According to PBEsol (partly with r²SCAN force constants) + T-matrix and Boltzmann transport, Pt on C's site in 3C-SiC (F-43m) (charge +1, 1 unpaired electron, no free-carrier scattering, 1e20 defects/cm³) (remark: the same calculation in r2SCAN missed its lab check on dopants that give free carriers; leaves out scattering by the defect's spin or reorientation; from a small supercell, whose images affect the defect strongly; rough, as it relaxed to another structure than r2SCAN's; that move may be an artifact of one k-point; rough, as its distortion may be an artifact of one k-point) has an average phonon-defect scattering rate at 2 THz due to the mass difference only of 5.7 ns⁻¹, an average phonon-defect scattering rate at 3 THz due to the mass difference only of 96 ns⁻¹, an average phonon-defect scattering rate at 4 THz due to the mass difference only of 820 ns⁻¹, an average phonon-defect scattering rate at 6 THz due to the mass difference only of 110 ns⁻¹, an average phonon-defect scattering rate at 8 THz due to the mass difference only of 65 ns⁻¹ and an average phonon-defect scattering rate at 12 THz due to the mass difference only of 95 ns⁻¹.
At the TASK on r²SCAN+rVV10 geometries level, a shorted metal-ferroelectric-metal structure of Pca2_1 Hf0.5Zr0.5O2(001) with W(110) as top and bottom electrodes (8 cation planes thick, ordered alloy, bcc W strained to fit the film, abrupt single-domain model, polarization counted from cubic fluorite, with 1/2 H added for each outermost cation at its top interface) (remark: not checked against measurements; such voltages were far off in lab checks, mostly with the wrong sign) shows a built-in potential difference at zero D field (electron SBH, top minus bottom) of 0.04 V.
According to DFT (r2SCAN), a freestanding [110]-oriented nanowire, 0.59 nm in diameter, of RhSi (P213, no. 198) (14 atoms per repeat, as Rh7Si7) (remark: this method missed its lab check on elements' work functions) has a work function of 4.53 eV.
According to HSE06-D3//r²SCAN+rVV10, adsorption system of SiH4 on hydroxylated Y2O3(111) (bixbyite), 3.1 bridging OH nm^-2 (coverage 0.52 per nm², intact) (remark: not checked against measurements) has an adsorption energy, defined as E(adsorbate/surface) − E(surface) − E(free adsorbate) of -1.04 eV.
At the optB88-vdW//rev-vdW-DF2 level, SiHCl3_ads on ruthenium (0001) (remark: the same calculation in rev-vdW-DF2 missed its lab check; some starts fell apart, so it may be short-lived) shows an energy of adsorption (negative = exothermic) of -0.60 eV and a formation energy E_f with respect to gaseous HCl, SiH4 and H2 of -3.10 eV.
According to r²SCAN on r²SCAN+rVV10 geometries, reacted Hf(NEt2)4 (turned into C16H41HfN4 (with H from the slab, on O)) on OH-terminated amorphous SiO2 (4.1 OH nm⁻²) (coverage 0.34 per nm²) (remark: one small patch, and a learned potential made the glass; the surface is metastable, as it has a lower form; other products may be lower) has an adsorbate-induced vacuum level shift relative to the adsorbate-free surface of -0.52 eV.
According to HSE06-D3(BJ)//r²SCAN+rVV10, the etch step (*Ge)3GeH + HF(g) → (*Ge)3GeF + H2(g) (HF replacing H) on Ge(111) surface with each topmost Ge atom bonded to one H atom (1.25 nm² cell) (remark: not checked against measurements) has an energy change on adsorption of the intact reactant (negative if bound) of -0.14 eV, an overall reaction energy (isolated reactants to isolated products) of -0.23 eV, an energy of reaction from infinitely separated reactants to surface-bound products prior to desorption of -0.30 eV and an energy required to desorb the volatile reaction product of 0.07 eV.
At the r²SCAN+rVV10 level, tricarbonyl(trimethylenemethane)ruthenium adsorbed on a full inhibitor layer of (dimethylamino)trimethylsilane (bound by SiMe3(NMe2) + H* → SiC3H9* + C2H7N; 3.4 per nm²) on amorphous InGaZnO4 with 6.9 OH per nm² (1.16 nm² cell) (remark: not checked against measurements; one patch of a glass that a learned potential made; the slab has a lower form) shows an E_ads of the molecule (negative = bound) of -0.41 eV.
According to DFT (r2SCAN), Pca2₁ Hf0.25Zr0.75O2 (stress-free, one quasi-random Zr24Hf8O64 cell, single domain, axis 1 the long one and 3 along the polarization as counted from fluorite) (remark: not checked against measurements) has a 33 component of the piezoelectric stress tensor e of -1.43 C/m2, a 31 component of the piezoelectric stress tensor e of -1.90 C/m2, a 32 component of the piezoelectric stress tensor e of -1.78 C/m2, a 15 component of the piezoelectric stress tensor e of -0.30 C/m2 and a 24 component of the piezoelectric stress tensor e of 0.71 C/m2.
According to r²SCAN+rVV10, CO* on rutile SnO2(110) fluorinated with 4.7 on-top and 4.7 bridging F per nm² (coverage 0.78 per nm², intact) has a shortest adsorbate-surface C(ads)···Sn(surf) contact (non-bonded) of 3.65 angstrom and a largest change in d(C–O) from the free to the adsorbed molecule of -0.002 angstrom.
At the binary-encounter-Bethe (BEB) theory on Hartree-Fock orbitals with an ωB97M-V threshold level, gaseous RuBr2(CO)2 (name: dibromodicarbonylruthenium) (remark: not checked against measurements; Hartree-Fock's electronic state may differ from DFT's) shows an electron-impact ionisation rate coefficient for Maxwellian electrons at kT = 2 eV of 5.9e-16 m³/s, an electron-impact ionisation rate coefficient for Maxwellian electrons at kT = 3 eV of 4.3e-15 m³/s, an electron-impact ionisation rate coefficient for Maxwellian electrons at kT = 5 eV of 2.6e-14 m³/s and an electron-impact ionisation rate coefficient for Maxwellian electrons at kT = 10 eV of 1.2e-13 m³/s.
At the DFT (r2SCAN) level, interstitial W in zinc-blende GaAs (F-43m) (in its lowest form at each charge) shows a relaxation volume in charge state +1 with the Fermi level at the valence band maximum of 10.0 Å^3, a relaxation volume in charge state +1 with the Fermi level at the conduction band minimum of 27.7 Å^3, a slope of defect formation energy vs. (001) biaxial tensile strain, charge state +1, Fermi level at VBM of -52 meV/%, a rate of change of the formation energy with uniaxial-stress tensile strain along [110], q = +1, Fermi energy at the valence band edge, lowest value over orientations of -34 meV/% and a formation energy change per unit tensile strain under [110] uniaxial stress, highest value over orientations, q = +1, EF at the valence band maximum of -17 meV/%.